[r2SCAN+rVV10] potassium silver actinium iodide (KAg₂AcI₆) in R3̄, rhombohedral: electrons per atom (filled shells, K 3p) = 6.0, band centre from the valence band top (filled shells, K 3p) = -12.68 eV, electrons per atom (filled shells, Ag 4d) = 9.9, band centre from the valence band top (filled shells, Ag 4d) = -2.30 eV, electrons per atom (filled shells, Ac 6d) = 1.7, electrons per atom (filled shells, Ac 5f) = 0.5
[r2SCAN] intermetallic Ta₆CoSn₂ in P6̄2m, hexagonal: electrons per atom (filled shells, Ta 5d) = 4.1, band centre from the Fermi level (filled shells, Ta 5d) = -2.32 eV, electrons per atom (filled shells, Co 3d) = 7.8, band centre from the Fermi level (filled shells, Co 3d) = -2.62 eV, electrons per atom (filled shells, Sn 5s) = 1.2, band centre from the Fermi level (filled shells, Sn 5s) = -8.78 eV
[r2SCAN] intermetallic PdAu₆Zn₂ in C2/m, monoclinic: electrons per atom (filled shells, Pd 4d) = 9.5, band centre from the Fermi level (filled shells, Pd 4d) = -2.27 eV, electrons per atom (filled shells, Au 5d) = 9.8, band centre from the Fermi level (filled shells, Au 5d) = -4.58 eV, electrons per atom (filled shells, Zn 3d) = 10, band centre from the Fermi level (filled shells, Zn 3d) = -7.79 eV
[r2SCAN] RuIr5Ga4 in P4/mmm: electrons per atom (filled shells, Ga 4p) = 2.2, band centre from the Fermi level (filled shells, Ga 4p) = -5.17 eV
[r2SCAN] intermetallic Ho₄PdGa₁₂ in Im3̄m, cubic: electrons per atom (filled shells, Ho 5d) = 2.4, band centre from the Fermi level (filled shells, Ho 5d) = -2.84 eV, electrons per atom (filled shells, Pd 4d) = 9.2, band centre from the Fermi level (filled shells, Pd 4d) = -4.01 eV, electrons per atom (filled shells, Ga 4s) = 1.0, band centre from the Fermi level (filled shells, Ga 4s) = -6.49 eV
[r2SCAN] Y12Co5Ag in Immm: electrons per atom (filled shells, Y 4d) = 2.1, band centre from the Fermi level (filled shells, Y 4d) = -1.43 eV, electrons per atom (filled shells, Co 3d) = 7.9, band centre from the Fermi level (filled shells, Co 3d) = -1.92 eV, electrons per atom (filled shells, Ag 4d) = 9.8, band centre from the Fermi level (filled shells, Ag 4d) = -4.76 eV
[r2SCAN] intermetallic TiW in Fd3̄m, cubic: electrons per atom (filled shells, Ti 3d) = 2.9, band centre from the Fermi level (filled shells, Ti 3d) = -1.53 eV, electrons per atom (filled shells, W 5d) = 5.1, band centre from the Fermi level (filled shells, W 5d) = -2.13 eV
[r2SCAN] S₅SbSc₇ in Cmcm, orthorhombic: electrons per atom (filled shells, S 3p) = 4.8, band centre from the Fermi level (filled shells, S 3p) = -5.52 eV
[r2SCAN] sodium osmium hydride (Na₃OsH₇) in P4₂/mnm, tetragonal: electrons per atom (filled shells, Os 5d) = 7.3, band centre from the valence band top (filled shells, Os 5d) = -1.84 eV, electrons per atom (filled shells, H 1s) = 1.3, band centre from the valence band top (filled shells, H 1s) = -3.26 eV
[r2SCAN] ScRh2Ge in Cmcm: electrons per atom (filled shells, Ge 4p) = 2.8, band centre from the Fermi level (filled shells, Ge 4p) = -4.07 eV
[r2SCAN+U] AsMnO₄ in Pnma, orthorhombic: electrons per atom (filled shells, Mn 3d) = 4.9, band centre from the valence band top (filled shells, Mn 3d) = -3.40 eV, electrons per atom (filled shells, As 4s) = 0.5, band centre from the valence band top (filled shells, As 4s) = -9.16 eV, electrons per atom (filled shells, As 4p) = 1.2, band centre from the valence band top (filled shells, As 4p) = -5.39 eV
[r2SCAN+rVV10] MoSSe₃W in P3m1, trigonal: electrons per atom (filled shells, W 5d) = 4.9, band centre from the valence band top (filled shells, W 5d) = -3.57 eV, electrons per atom (filled shells, Mo 4d) = 5.2, band centre from the valence band top (filled shells, Mo 4d) = -3.00 eV, electrons per atom (filled shells, Se 4p) = 4.2, band centre from the valence band top (filled shells, Se 4p) = -3.57 eV
[r2SCAN] GdGeOs₂Si in I4mm, tetragonal: electrons per atom (filled shells, Gd 5d) = 2.1, band centre from the Fermi level (filled shells, Gd 5d) = -2.91 eV, electrons per atom (filled shells, Gd 4f) = 7.1, band centre from the Fermi level (filled shells, Gd 4f) = -5.20 eV, electrons per atom (filled shells, Os 5d) = 7.2, band centre from the Fermi level (filled shells, Os 5d) = -2.58 eV
[r2SCAN] ScNiIrGa in I-4m2: electrons per atom (filled shells, Ga 4s) = 1.2, band centre from the Fermi level (filled shells, Ga 4s) = -7.53 eV, electrons per atom (filled shells, Ga 4p) = 2.5, band centre from the Fermi level (filled shells, Ga 4p) = -3.82 eV
[r2SCAN] intermetallic YbIrSn in P6̄2m, hexagonal: electrons per atom (filled shells, Yb 5d) = 2.0, band centre from the Fermi level (filled shells, Yb 5d) = -3.44 eV, electrons per atom (filled shells, Yb 4f) = 13.6, band centre from the Fermi level (filled shells, Yb 4f) = -0.34 eV, electrons per atom (filled shells, Ir 5d) = 8.2, band centre from the Fermi level (filled shells, Ir 5d) = -2.43 eV
[r2SCAN] intermetallic PdInSn in F4̄3m, cubic: electrons per atom (filled shells, Pd 4d) = 9.3, band centre from the Fermi level (filled shells, Pd 4d) = -3.66 eV, electrons per atom (filled shells, In 5s) = 1.1, band centre from the Fermi level (filled shells, In 5s) = -5.82 eV, electrons per atom (filled shells, In 5p) = 1.9, band centre from the Fermi level (filled shells, In 5p) = -3.69 eV
[r2SCAN] BiSc₄SeTe₂ in P2/m, monoclinic: electrons per atom (filled shells, Bi 6s) = 1.6, band centre from the Fermi level (filled shells, Bi 6s) = -11.66 eV, electrons per atom (filled shells, Bi 6p) = 4.0, band centre from the Fermi level (filled shells, Bi 6p) = -3.05 eV, electrons per atom (filled shells, Sc 3d) = 1.9, band centre from the Fermi level (filled shells, Sc 3d) = -2.71 eV
[r2SCAN] Pd5AuBi2 in Pmma: electrons per atom (filled shells, Pd 4d) = 9.4, band centre from the Fermi level (filled shells, Pd 4d) = -2.59 eV, electrons per atom (filled shells, Au 5d) = 9.7, band centre from the Fermi level (filled shells, Au 5d) = -4.37 eV, electrons per atom (filled shells, Bi 6s) = 1.8, band centre from the Fermi level (filled shells, Bi 6s) = -11.05 eV
[r2SCAN+rVV10] rubidium silver iridium chloride (Rb₂AgIrCl₆) in Fm3̄m, cubic: electrons per atom (filled shells, Rb 4p) = 6.0, band centre from the valence band top (filled shells, Rb 4p) = -9.90 eV, electrons per atom (filled shells, Ag 4d) = 9.8, band centre from the valence band top (filled shells, Ag 4d) = -2.89 eV, electrons per atom (filled shells, Ir 5d) = 7.4, band centre from the valence band top (filled shells, Ir 5d) = -2.04 eV
[r2SCAN+rVV10] cesium lanthanum neptunium sulfide (Cs₄La₃NpS₈) in R3̄m, rhombohedral: electrons per atom (filled shells, Cs 5p) = 6.0, band centre from the valence band top (filled shells, Cs 5p) = -9.27 eV, electrons per atom (filled shells, La 5d) = 1.7, electrons per atom (filled shells, La 4f) = 0.2, band centre from the valence band top (filled shells, La 4f) = -2.15 eV, electrons per atom (filled shells, Np 6d) = 1.9
[r2SCAN] niobium rhodium carbide (Nb₃RhC) in Cmcm, orthorhombic: electrons per atom (filled shells, Nb 4d) = 4.0, band centre from the Fermi level (filled shells, Nb 4d) = -2.82 eV, electrons per atom (filled shells, Rh 4d) = 8.2, band centre from the Fermi level (filled shells, Rh 4d) = -3.31 eV, electrons per atom (filled shells, C 2p) = 3.2, band centre from the Fermi level (filled shells, C 2p) = -4.43 eV
[r2SCAN] Hf2V3Ga4 in P21/c: electrons per atom (filled shells, Ga 4p) = 2.5, band centre from the Fermi level (filled shells, Ga 4p) = -2.76 eV
[r2SCAN] intermetallic Y₂ScGa₆ in P6/mmm, hexagonal: electrons per atom (filled shells, Ga 4p) = 2.4, band centre from the Fermi level (filled shells, Ga 4p) = -2.98 eV
[r2SCAN] intermetallic Zr₂Ti₅Ni₂Al in P4/mbm, tetragonal: electrons per atom (filled shells, Zr 4d) = 3.1, band centre from the Fermi level (filled shells, Zr 4d) = -1.44 eV, electrons per atom (filled shells, Ti 3d) = 2.9, band centre from the Fermi level (filled shells, Ti 3d) = -1.59 eV, electrons per atom (filled shells, Ni 3d) = 8.7, band centre from the Fermi level (filled shells, Ni 3d) = -2.99 eV
[r2SCAN] Na2CdZn2O4 in C2/m: electrons per atom (filled shells, Cd 4d) = 9.9, band centre from the valence band top (filled shells, Cd 4d) = -6.82 eV, electrons per atom (filled shells, Zn 3d) = 9.9, band centre from the valence band top (filled shells, Zn 3d) = -5.08 eV, electrons per atom (filled shells, O 2p) = 5.3, band centre from the valence band top (filled shells, O 2p) = -2.14 eV
[r2SCAN+rVV10] cesium gallium arsenide (Cs₆GaAs₃) in P2₁/m, monoclinic: electrons per atom (filled shells, Cs 5p) = 5.9, band centre from the valence band top (filled shells, Cs 5p) = -9.85 eV, electrons per atom (filled shells, Ga 4s) = 1.1, band centre from the valence band top (filled shells, Ga 4s) = -6.15 eV, electrons per atom (filled shells, Ga 4p) = 2.0, electrons per atom (filled shells, As 4s) = 1.7
[r2SCAN] Ca2Ni2In in C2/c: electrons per atom (filled shells, Ni 3d) = 9.0, band centre from the Fermi level (filled shells, Ni 3d) = -1.53 eV, electrons per atom (filled shells, In 5s) = 1.5, band centre from the Fermi level (filled shells, In 5s) = -5.82 eV, electrons per atom (filled shells, In 5p) = 3.0, band centre from the Fermi level (filled shells, In 5p) = -2.24 eV
[r2SCAN+U+rVV10] RbSrMnCl5 in C2/c: electrons per atom (filled shells, Rb 4p) = 6.0, band centre from the valence band top (filled shells, Rb 4p) = -8.81 eV, electrons per atom (filled shells, Mn 3d) = 5.2, band centre from the valence band top (filled shells, Mn 3d) = -2.32 eV, electrons per atom (filled shells, Cl 3p) = 5.7, band centre from the valence band top (filled shells, Cl 3p) = -1.57 eV
[r2SCAN] vanadium ruthenium germanide (V₂Ru₃Ge) in Cmmm, orthorhombic: electrons per atom (filled shells, V 3d) = 3.7, band centre from the Fermi level (filled shells, V 3d) = -2.64 eV, electrons per atom (filled shells, Ru 4d) = 7.4, band centre from the Fermi level (filled shells, Ru 4d) = -3.40 eV, electrons per atom (filled shells, Ge 4s) = 1.3, band centre from the Fermi level (filled shells, Ge 4s) = -10.38 eV
[r2SCAN] Ta5Tc4Os in P4/mmm: electrons per atom (filled shells, Ta 5d) = 3.8, band centre from the Fermi level (filled shells, Ta 5d) = -3.47 eV, electrons per atom (filled shells, Tc 4d) = 6.2, band centre from the Fermi level (filled shells, Tc 4d) = -3.09 eV, electrons per atom (filled shells, Os 5d) = 6.9, band centre from the Fermi level (filled shells, Os 5d) = -3.99 eV
[r2SCAN] Bi₂GeO₅ in Cmc2₁, orthorhombic: electrons per atom (filled shells, Bi 6s) = 1.8, band centre from the valence band top (filled shells, Bi 6s) = -7.92 eV, electrons per atom (filled shells, Bi 6p) = 1.3, band centre from the valence band top (filled shells, Bi 6p) = -3.41 eV, electrons per atom (filled shells, Ge 4s) = 0.5, band centre from the valence band top (filled shells, Ge 4s) = -7.58 eV
[r2SCAN] BaMg2NiIn in P4/mmm: electrons per atom (filled shells, In 5p) = 3.2, band centre from the Fermi level (filled shells, In 5p) = -2.01 eV